Computed values

Sc₃HgO (Pm-3m, no. 221), spin-orbit: if heavy
functional: the Boltzmann equation for a metal (r2SCAN, scaled by Ziman's formula, with PBEsol's spin-orbit correction)
phonon-limited resistivity at 77 K by Ziman's formula in r2SCAN, with any correction for spin-orbit coupling: 2.35 μΩ cm

HfTiCuGa2Al3 (Pmm2), spin-orbit: if heavy
functional: the Boltzmann equation for a metal (r2SCAN, scaled by Ziman's formula, with PBEsol's spin-orbit correction)
phonon-limited resistivity at 77 K by Ziman's formula in r2SCAN, with any correction for spin-orbit coupling: 1.19 μΩ cm

Zr2WN2 (P4/nmm), spin-orbit: if heavy
functional: the Boltzmann equation for a metal (r2SCAN, scaled by Ziman's formula, with PBEsol's spin-orbit correction)
phonon-limited resistivity at 77 K by Ziman's formula in r2SCAN, with any correction for spin-orbit coupling: 1.32 μΩ cm

Rh₃AlBi₂ (P-62m, no. 189), spin-orbit: if heavy
functional: the Boltzmann equation for a metal (r2SCAN, scaled by Ziman's formula, with PBEsol's spin-orbit correction)
phonon-limited resistivity at 77 K by Ziman's formula in r2SCAN, with any correction for spin-orbit coupling: 5.38 μΩ cm

LuRh₂In (Fm-3m, no. 225), spin-orbit: if heavy
functional: the Boltzmann equation for a metal (r2SCAN, scaled by Ziman's formula, with PBEsol's spin-orbit correction)
phonon-limited resistivity at 77 K by Ziman's formula in r2SCAN, with any correction for spin-orbit coupling: 2.33 μΩ cm

TiTa₅Re₄ (P4/mmm, no. 123), spin-orbit: if heavy
functional: the Boltzmann equation for a metal (r2SCAN, scaled by Ziman's formula, with PBEsol's spin-orbit correction)
phonon-limited resistivity at 77 K by Ziman's formula in r2SCAN, with any correction for spin-orbit coupling: 1.09 μΩ cm

HfZrAl₆ (P4/mmm, no. 123), spin-orbit: if heavy
functional: the Boltzmann equation for a metal (r2SCAN, scaled by Ziman's formula, with PBEsol's spin-orbit correction)
phonon-limited resistivity at 77 K by Ziman's formula in r2SCAN, with any correction for spin-orbit coupling: 1.14 μΩ cm

Sc₂HfB₆ (P6/mmm, no. 191), spin-orbit: if heavy
functional: the Boltzmann equation for a metal (r2SCAN, scaled by Ziman's formula, with PBEsol's spin-orbit correction)
phonon-limited resistivity at 77 K by Ziman's formula in r2SCAN, with any correction for spin-orbit coupling: 0.34 μΩ cm

beta-tin
functional: the Boltzmann equation for a metal (r2SCAN, scaled by Ziman's formula, with PBEsol's spin-orbit correction)
phonon-limited resistivity at 77 K by Ziman's formula in r2SCAN, with any correction for spin-orbit coupling: 2.41 μΩ cm

hcp hafnium (P6₃/mmc, no. 194)
functional: the Boltzmann equation for a metal (r2SCAN, scaled by Ziman's formula, with PBEsol's spin-orbit correction)
phonon-limited resistivity at 77 K by Ziman's formula in r2SCAN, with any correction for spin-orbit coupling: 6.26 μΩ cm

RhSn (Pnma, no. 62)
functional: the Boltzmann equation for a metal (r2SCAN, scaled by Ziman's formula, with PBEsol's spin-orbit correction)
phonon-limited resistivity at 77 K by Ziman's formula in r2SCAN, with any correction for spin-orbit coupling: 3.42 μΩ cm

Hf₂CN (P4/mmm, no. 123)
functional: the Boltzmann equation for a metal (r2SCAN, scaled by Ziman's formula, with PBEsol's spin-orbit correction)
phonon-limited resistivity at 77 K by Ziman's formula in r2SCAN, with any correction for spin-orbit coupling: 1.33 μΩ cm

RbAuZn (P-3m1, no. 164), spin-orbit: if heavy
functional: the Boltzmann equation for a metal (r2SCAN, scaled by Ziman's formula, with PBEsol's spin-orbit correction)
phonon-limited resistivity at 77 K by Ziman's formula in r2SCAN, with any correction for spin-orbit coupling: 8.42 μΩ cm

TlPt₃O₆ (Cmmm, no. 65), spin-orbit: if heavy
functional: the Boltzmann equation for a metal (r2SCAN, scaled by Ziman's formula, with PBEsol's spin-orbit correction)
phonon-limited resistivity at 77 K by Ziman's formula in r2SCAN, with any correction for spin-orbit coupling: 40.42 μΩ cm

fcc Ir (Fm-3m)
functional: the Boltzmann equation for a metal (r2SCAN, scaled by Ziman's formula, with PBEsol's spin-orbit correction)
phonon-limited resistivity at 77 K by Ziman's formula in r2SCAN, with any correction for spin-orbit coupling: 0.80 μΩ cm

Ta2Mo3 (I4/mmm), spin-orbit: if heavy
functional: the Boltzmann equation for a metal (r2SCAN, scaled by Ziman's formula, with PBEsol's spin-orbit correction)
phonon-limited resistivity at 77 K by Ziman's formula in r2SCAN, with any correction for spin-orbit coupling: 0.75 μΩ cm